{"formula": "InGaZnO₄ quenched into the amorphous state at 3 K ps⁻¹", "case": "Ga atom (bonded to 4 O at 1.80 to 1.89 Å), no defects, quench #4", "xc": "DFT-r2SCAN", "remark": "such values missed their lab check; a learned potential made the glass", "quadrupole interaction constant C_Q of the ⁷¹Ga nucleus [MHz]": -19.0, "asymmetry ηQ of the quadrupole coupling tensor": 0.60}